Calculated properties

With r²SCAN-D4/SMD//B3LYP-D4, we obtain for oxidative attack of HO$_2$⁻ on the Ge–H bond of the germanium model cluster GeH$_2$(GeH$_3$)-H in water (+3 explicit H2O, 1 M etchant, 1-step oxidation) (remark: this method missed its lab check; the change with temperature is unreliable; B3LYP-D4 and ωB97M-V disagree, so the saddle may be misplaced; ωB97M-V's barriers for Ge and SiGe are far above those from measured etch rates) a log10(k$_{Eyring}$/s⁻¹) per bond at 80 °C with 1 mol/L etchant of -0.6. With LC-ωPBE-D3(BJ)/SMD//B3LYP-D4, we obtain for the aqueous cleavage of the Si-F bond of Si(OSiH3)2(OH)-F (a cluster model of fluorinated SiO2) by OH⁻ (associative attack at 1 molar etchant, with 3 more water molecules included explicitly) (remark: this method missed its lab check; the change with temperature is unreliable) a log10(k$_{Eyring}$/s⁻¹) per bond at 80 °C with 1 mol/L etchant of 2.9. Calculations on Si–C bond cleavage in the SiC or SiCO cluster model Si(OH)$_3$-CH$_2$SiH$_3$ by HF$_2$⁻ in aqueous solution (associative attack at 1 molar etchant, with 2 more water molecules included explicitly) with r²SCAN-D4/SMD//B3LYP-D4 (remark: this method missed its lab check; the change with temperature is unreliable) yield a log10(k$_{Eyring}$/s⁻¹) per bond at 80 °C with 1 mol/L etchant of -9.2. Calculations on the OH⁻-induced cleavage in water of the Si-Si bond in the SiF-Si dimer of a silicon cluster model (a nine-atom Si(100) cage plus H caps) (associative attack at 1 molar etchant, with 3 more water molecules included explicitly) with ωB97M-V/C-PCM//B3LYP-D4 (remark: this method missed its lab check; the change with temperature is unreliable) yield a log10(k$_{Eyring}$/s⁻¹) per bond at 80 °C with 1 mol/L etchant of 5.5.